Calculated properties

monoclinic ZrO2 (P21/c), Ge on Zr's site next to Nb on Zr's site, charge 0, spin 1/2, about C1 symmetry, nucleus: O with 1 Nb at 2.07 Å and 2 Zr at 2.11 to 2.20 Å, 2.6 Å from the atom with the most spin by r²SCAN on HSE06 geometries (remark: this charge is never the stable one; in a test radical the isotropic part was over 25% off the all-electron value) → ¹⁷O isotropic hyperfine coupling constant -52.5 MHz, A$_{dip}$(¹⁷O) (A∥ = A$_{iso}$ + 2A_dip) -7.16 MHz
In$_2$O$_3$(111) (bixbyite, hydroxylated, bridging OH: 3.4 nm⁻²), surface O atom (bonded to 3 In, and to Hf of the adsorbate; 0.7 Å below the adsorbate-free surface's top heavy atom; one of 2 alike) beside reacted HfCl4 (split into Cl3Hf (on In and O) and Cl (on In)), coverage 0.56 per nm² by PBEsol ΔSCF on r²SCAN+rVV10 geometries (remark: its lab check passed, but had no case like this; other products may be lower) → O 1s BE (vs. E$_{vac}$ of the adsorbate-free surface, one-point calibration to experiment) 534.42 eV, O 1s binding energy shift relative to the substrate peak 0.36 eV
aqueous-phase Ge–O bond scission by F⁻ in the Ge(OH)$_3$-OSiH$_3$ model cluster for the oxide of SiGe, no further explicit waters, etchant at 1 mol/L, associative path by DLPNO-CCSD(T)/CBS//B3LYP-D4 plus ωB97M-V/SMD solvation (remark: this method missed its lab check; the change with temperature is unreliable; with so few waters the barrier may be far off) → log10 of the reaction rate per bond in 1/s from the Eyring equation at 80 °C with 1 M etchant 3.4
RuSi (ruthenium monosilicide) (Pm$\bar{3}$m), Fe$_{\mathrm{Ru}}$ by r²SCAN → Fe Bader charge -0.19 e, μ(Fe) 0 Bohr magnetons, defect relaxation volume -3.7 Å3, shortest iron-silicon distance 2.47 Å, shortest iron-ruthenium distance 2.89 Å
amorphous indium-zinc oxide (1:2 In:Zn), O atom (of a hydroxyl; neighbours Zn at 1.97 Å (which has 4 O), Zn at 2.13 Å (5 O), In at 2.41 Å (6 O); H at 0.972 Å; 0.97 Å from the defect) at interstitial H (charge -1; as a hydroxyl; nearest metals Zn at 2.5 Å, Zn at 2.5 Å, In at 2.7 Å, In at 2.9 Å and Zn at 3.0 Å) by r²SCAN (remark: not checked against measurements; a learned potential made the glass; it may ionize in a larger cell; metals trap two of the electrons, and in HSE06 such forms are almost never as stable as charge +1; includes a lasting rearrangement of the glass; without the cell's charged background, about 0.2 eV higher per unit of positive charge; with the core hole its sign may differ) → initial-state O 1s core-level shift (CLS) from the mean O binding energy in the defect-free film 1.22 eV, initial-state chemical shift of the O 1s XPS binding energy from the same atom's defect-free value 1.75 eV
substitutional Co on the Si sublattice at the Σ5 (210)/[001] STGB in fluorite NiSi$_2$, one solute atom per 1.30 nm² by GGA-PBEsol (remark: not checked against measurements; the fracture surfaces are metastable; the cut leaves faces that lie above the crystal's plain ones) → Δ(2γ_int) per solute atom in the Rice-Wang model, solute in the as-cleaved position (negative = embrittling) 0.79 eV
MoC (P-6m2), Ta migration by the vacancy mechanism, on Mo's site, paired with a vacancy of Mo by RPBE on r²SCAN geometries (remark: not checked against measurements; activation energies built on it missed their lab check) → migration barrier within the (001) plane 2.97 eV, upper bound on the migration barrier for three-dimensional diffusion 3.11 eV, highest transition-state energy among the impurity hops, referenced to the ground-state impurity–vacancy complex 2.53 eV
a-HfO$_2$ (6.7 F/nm²), surface Hf atom (bonded to 5 O and F, and to Br of the adsorbate; 3.2 Å below the adsorbate-free surface's top heavy atom) beside reacted HBr (split into Br (on Hf) and H (on O)), coverage 0.84 per nm² by PBEsol ΔSCF on r²SCAN+rVV10 geometries (remark: its lab check passed, but had no case like this; one small patch, and a learned potential made the glass; the surface is metastable, as it has a lower form; its calibration, in a metal, may not carry over; other products may be lower; less sure for a transition metal in a compound) → Hf 4f7/2 BE (vs. E$_{vac}$ of the adsorbate-free surface, one-point calibration to experiment) 22.00 eV
reactant complex of the gas-phase abstraction Ir(MeCp)(chd) + F → Ir(cyclo[CH2CHCHCHCHCH])(MeCp) + HF, doublet; chd: 1,3-cyclohexadiene by ωB97X-D3(BJ) → C–H distance (bond broken in the reaction) 1.10 Å, Mayer bond order (MBO) of the C–H bond cleaved during the reaction 0.92, r(F–H) for the bond made in the reaction 2.20 Å, MBO(F–H) for the bond formed during the reaction 0.00
elementary step Ir(cyclo[CH$_2$CH$_2$CHCHCH$_2$CHCHCH])(EtCp)(ads) → Ir(EtCp)(ads) + cyclo[CH$_2$CH$_2$CHCHCH$_2$CHCHCH](ads) on Ir(100) by r²SCAN+rVV10//rev-vdW-DF2 (remark: the same calculation in rev-vdW-DF2 missed its lab check; an adsorbate's ring lies on the surface, and has nearly left its metal; DFT didn't follow the whole path) → E$_a$ from the adsorbed reactant 1.34 eV
bare wurtzite ZnO(10$\bar{1}$0), recoil ejection of Zn from the surface, kick 50° from the outward normal at a random open azimuth to the Zn atom, which has 3 Zn-O bonds to the surface and lies 0.34 Å below the highest atom, 1.34 nm² cell at 0 K, one trajectory after a recoil of 10.81 eV by r²SCAN molecular dynamics (remark: may be off, as the trajectory didn't conserve energy well) → instantaneous E$_k$ of Zn in the surface-normal direction at 14.52 fs 4.40 eV, instantaneous E$_k$ of Zn in the surface-normal direction at 29.77 fs 3.38 eV, instantaneous E$_k$ of Zn in the surface-normal direction at 45.56 fs 2.48 eV, instantaneous E$_k$ of Zn in the surface-normal direction at 65.9 fs 1.61 eV, instantaneous E$_k$ of Zn in the surface-normal direction at 94.42 fs 0.88 eV, instantaneous E$_k$ of Zn in the surface-normal direction at 127.39 fs 0.58 eV
cassiterite (stannic oxide), Zn$_{\mathrm{Sn}}$, charge 0, spin 1, about C2v symmetry, nucleus: Sn with 6 O at 2.03 to 2.08 Å, 3.59 Å from the atom with the most spin, mean of 4 alike by HSE06 (remark: a lower, rearranged state exists; the isotropic part lacks core polarization) → isotropic component of the tin-119 hyperfine tensor 8.97 MHz, A$_{dip}$(¹¹⁹Sn) (A∥ = A$_{iso}$ + 2A_dip) -0.53 MHz
elementary step SiH$_3$CH$_3$* + * → CH$_3$* + SiH$_3$* on Si-terminated Mo$_5$Si$_3$(110) by harmonic transition-state theory on rev-vdW-DF2 (remark: this method missed its lab check on barriers; it probably has a faster way to split) → log10(k$_1$/s⁻¹), forward step, T = 200 °C -5.9, log10(k$_1$/s⁻¹), forward step, T = 300 °C -2.7, log10(k$_1$/s⁻¹), forward step, T = 400 °C -0.4, log10 of the site-normalized backward rate constant in s⁻¹ at unit coverages, 300 °C -4.1, log10 of the reaction probability per incident gas molecule at 300 °C -8.5
gaseous Ga(NH3), name: amminegallium by binary-encounter-Bethe (BEB) theory on G0W0 levels//ωB97X-D3(BJ) (remark: this method missed its lab check) → maximum total ionisation cross section by electron impact 8.33 Å²
W$_2$C (tungsten semicarbide) (P$\bar{3}$1m), Li diffusing interstitially by RPBE on r²SCAN geometries (remark: not checked against measurements) → migration barrier within the (001) plane 1.71 eV, migration energy for three-dimensional diffusion 1.94 eV, solution energy at the highest saddle point, relative to bulk Li 4.50 eV
conversion of one WF$_6$(g) with 6 SiH(CH$_3$)$_3$(g) to W(s), releasing 6 SiF(CH$_3$)$_3$(g) and 3 H$_2$(g) by CCSD(T) with measured sublimation enthalpies → Δ$_r$H(298 K) -6.95 eV
the reaction Ru(cymene)(chd)* → Ru(chd)* + cymene* on Ru(0001) precovered with 5.0 O per nm², 1.59 nm² cell, chd: 1,3-cyclohexadiene, cymene: p-cymene by harmonic transition-state theory on r²SCAN+rVV10//rev-vdW-DF2 (remark: the same calculation in rev-vdW-DF2 missed its lab check on clean surfaces' barriers; any barrier to entering the layer is left out; DFT didn't follow the whole path; may be too fast, as any rise to the separated fragments isn't counted) → log10 γ (reaction probability per gas-phase collision with the surface, no blocking by the layer, 300 °C) 0.0
Ge(100)-(2×1), with one SH and one H on each dimer, and every SH on the same side of the row, band of the Ge-S stretch of SH bonded to Ge (2 modes per cell) at the reacting site after the step S-H* + Hf(NMe2)4 → S-Hf(NMe2)3* + HNMe2, 1.3 nm² cell by r²SCAN+rVV10 (remark: the product may have lower forms) → bond length averaged over the stretching bonds 2.250 Å, bond-parallel Cartesian force constant k$_∥$ between the two bonded atoms 9.9 eV/Å²
amorphous indium-gallium oxide (1:1 In:Ga), H atom (neighbours Ga at 1.63 Å (which has 3 O), In at 1.99 Å (4 O); nearest O at 2.45 and 2.65 Å) at an O vacancy holding one H (charge 0; as H on metal; the missing O was bonded to 1 In and 2 Ga; nearest metals In at 2.1 Å, Ga at 2.1 Å, Ga at 2.2 Å, Ga at 3.1 Å and In at 3.4 Å) by HSE06 on r²SCAN geometries (remark: a learned potential made the glass; this form is never the stable one in HSE06) → s-like net spin within the atom's PAW radius 0.005 electrons
rock salt AlN with Li on 12.5% of the cation sites and P on 12.5% of the cation sites, stress-free, one quasi-random Al36Li6P6N48 cell by HSE06 on r²SCAN+rVV10 geometries (remark: the same calculation in r2SCAN+rVV10 missed its lab check) → ΔE relative to wurtzite 203.6 meV per formula unit
gas-phase metathesis reaction between Mo(N(CH$_3$)$_2$)4 and SiH$_2$I$_2$ yielding Mo(N(CH$_3$)$_2$)3I plus SiH$_2$IN(CH$_3$)$_2$ by PW6B95-D3(BJ)//ωB97X-D3(BJ) (remark: not checked against measurements) → enthalpy change from reactants to products at 298 K -69.2 kJ mol⁻¹
β-phase Si$_3$N$_4$(0001) with F and NH densities of 6.0 and 6.0 per nm², Cl atom (bonded to Ta; Cl-Ta 2.24 Å) of intact adsorbed TaCl5, coverage 0.67 per nm² by HSE06 ΔSCF on r²SCAN+rVV10 geometries (remark: its lab check passed, but had no case like this) → Cl 2p3/2 BE (vs. E$_{vac}$ of the adsorbate-free surface, one-point calibration to experiment) 205.61 eV
RhSi (Pnma), Ti migration by the vacancy mechanism, on Rh's site, paired with a vacancy of Rh, axes b < a < c by r²SCAN → net atomic charge of Ti from Bader analysis, lowest-energy state 1.40 e, magnetic moment of Ti in the lowest-energy state 0 Bohr magnetons, ΔV$_{rel}$ (ground state) -0.2 Å3, nearest titanium-silicon separation in the lowest-energy state 2.50 Å, nearest titanium-rhodium separation in the lowest-energy state 2.66 Å
extra Ni atom in ordinary-density amorphous SiO$_2$ built by bond switching, charge +1, mean over cells by r²SCAN+rVV10 on r²SCAN geometries (remark: not checked against measurements; the glass is a bond-switching model) → effective migration barrier over 10 Å, measured from the lowest site 0.85 eV